Calculated properties

Formula & Space group & System & Method & Remark & Result \\
\hline
Li₃Hg₂In₃SeS₇ & P1, no. 1 & - & HLE16 & - & theoretical E_gap 2.33 eV \\
Rh3Zn & I4/mmm & neutral Zn-on-Rh antisite (site 1 of 2), 32-atom cell & r²SCAN & - & mean outward NN displacement Δr around the defect 0.008 Å; greatest distance moved by any host atom 0.014 Å \\
CrRu₃(100) & Imm2, no. 44 & 8.0 Å film & PBEsol & - & γ_surf 3.48 J m-2 \\
PdAu3Sn6 & P3m1 & - & optPBE-vdW & doubtful: it includes the strain energy of another functional's geometry & E_f -0.18 eV/atom \\